Simulation summary

Compound  Case  Functional  Remark  Result
α-cristobalite SiO₂(101) slab with 4.9 single Si–OH groups per square nanometer of surface  reaction O-GaMe2* + Me2NNH2 → O-GaMe(NHNMe2)* + CH4 (co-reactant's ligand exchange; following O-H* + GaMe3 → O-GaMe2* + CH4; the grafted Ga is bonded to one O and one OH of the surface), calculated in a cell of 1.63 square nanometers  transition-state theory on rev-vdW-DF2//r2SCAN+rVV10  r2SCAN+rVV10 missed its lab check on barriers  log10(k/s⁻¹) from the adsorbed state at 100 °C -2.6; log10(k/s⁻¹) from the adsorbed state at 200 °C 0.4; log10(k/s⁻¹) from the adsorbed state at 300 °C 2.4; log10(k/s⁻¹) from the adsorbed state at 400 °C 3.7
otherwise clean Ge(001)-2×1 with an in-plane strain of −3.0%  reaction SiH3* → SiH2* + H* (decomposition of an adsorbed fragment; the group's H moves to a surface Ge atom that is three or more bonds from its site, and its Si atom bonds to a surface Ge atom that is two bonds from its site) at the two atoms of one dimer (Ge-SiH3 and Ge-H), cell cross-section 2.41 nm² parallel to the surface  transition-state theory on rev-vdW-DF2//r2SCAN+rVV10  r2SCAN+rVV10 missed its lab check on barriers; a lower path may exist; a state with two lone dangling bonds may have a lower, spin-polarized form  log k (base 10, s⁻¹), 300 °C 0.4; log k (base 10, s⁻¹), 400 °C 2.2; log k (base 10, s⁻¹), 500 °C 3.5